DFT-PBEsol run on CsF3Hg [P4/mmm], neutral mercury monovacancy, under -1.2% of biaxial strain in the (001) plane, 30-atom cell finished: average outward relaxation of the first-neighbor shell around the defect = 0.237 angstrom, largest displacement magnitude among host-lattice atoms = 0.300 angstrom
DFT-PBE run on C49 Si2Zr, germanium-for-silicon substitution (next to 4 Si and 4 Zr), 5% Ge finished: density of states within about 0.4 eV of the Fermi energy = 0.258 states/eV per atom
PET-OMAD-S (machine-learned potential) run on MgS2SeZn2 [P3m1] finished: B0 = 63 GPa
DFT-PBEsol run on Cd2Th, (11-20)-oriented film, about 8 Å thick, with La for the outermost Th finished: vacuum work function = 3.69 eV
DFT-PBEsol run on Au6InSn [P4/mmm] (remark: doubtful: the k-mesh, or the interpolation on it, may be too coarse) finished: cell length a = 4.180 angstrom, c lattice constant = 8.337 angstrom
DFT-PBE run on (001)-oriented MnP-type NiSi surface [Pnma], 11.0 Å film finished: E_surf = 1.87 J/m2
DFT-PBEsol run on (11-20)-oriented CaCuP surface [P6_3/mmc], 8.0 Å film finished: E_surf = 1.24 J/m2
DFT-PBEsol run on Pt2GeSi [Pmn21], (100) surface, 3.6 Å film finished: density of states within about 0.2 eV of the Fermi energy = 0.482 states/eV per atom
vdW-DF-C09 run on CdI2-type Te2V finished: magnetization M = 0.38 μ_B/atom
DFT-PBEsol run on EuGe3SiSr [Imm2] finished: density ρ = 5.867 g/cm3, average nearest-neighbor distance = 2.662 angstrom, cell length a = 4.365 angstrom, unit cell dimension b = 4.468 angstrom, c lattice constant = 14.09 angstrom, mean bond length at the Ge site for 3-fold coordination = 2.466 angstrom
PBE+D3(BJ) run on Hf2S2SeTe [Pm], two-dimensional crystal, 1 layer (remark: doubtful) finished: density of states within about 0.2 eV of the Fermi energy = 0.102 states/eV per atom
DFT (LDA) run on Cd3SSe2Te2Zn2 [Cm] finished: theoretical energy band gap = 0.15 eV
PBE+D3(BJ) run on SSe3SnZr [P3m1], under -1% of biaxial strain in the (0001) plane finished: theoretical largest Eg near the Fermi energy = 0.322 eV, theoretical electronic gap between occupied and empty levels = 0.322 eV
rev-vdW-DF2 run on Pt2SSeTe2 [Pm], neutral selenium interstitial, 24-atom cell finished: largest displacement magnitude among host-lattice atoms = 1.869 angstrom
AM05 run on Nb4Ta2C3 [C2/m], (110) surface, 9.2 Å film finished: theoretical energy band gap = 0.00 eV
LAK run on LiNbO3-type LiO3Ta finished: theoretical energy band gap = 4.48 eV; vs experiment: band gap 4.7 eV
HSE06@PBE run on (010)-oriented Ga2InP3 surface [Imm2], 17.7 Å film finished: electron affinity χ = 4.19 eV
DFT-r2SCAN run on (11-20)-oriented Co2NiSi6 surface [P-3m1], 3.8 Å film finished: average nearest-neighbor distance = 2.267 angstrom, extent of the slab's atomic coordinates along the surface normal = 2.081 angstrom, shortest interatomic contact = 2.248 angstrom
PET-OMat-S (machine-learned potential) run on TiPtSi [I-4m2], neutral Si vacancy, under -0.8% of biaxial strain in the (001) plane (on the ordered crystal's own axes), 24-atom cell, from the pure elements finished: defect formation enthalpy ΔHf = 3.57 eV
PBE+D3(BJ) run on ClHfSb [P3m1] finished: cell length a = 3.257 angstrom, c lattice constant = 7.540 angstrom, density ρ = 8.046 g/cm3, average nearest-neighbor distance = 2.732 angstrom, average spacing between neighboring layers = 7.540 angstrom
DFT-PBEsol run on As5B3Ga3N [P31m] finished: B0 = 109 GPa
DFT-PBE run on CdSn2O3 [C2/m], (100) surface, 4.6 Å film finished: electron affinity χ = 3.40 eV
DFT (LDA) run on (001)-oriented Mg4O5Zn surface [Immm], 7.4 Å film finished: electron affinity χ = 3.17 eV
DFT-r2SCAN run on IrTeSe [Cm] finished: density ρ = 10.09 g/cm3, average nearest-neighbor distance = 2.551 angstrom, cell length a = 19.39 angstrom, unit cell dimension b = 3.904 angstrom, c lattice constant = 5.202 angstrom, β (conventional cell) = 90.16 deg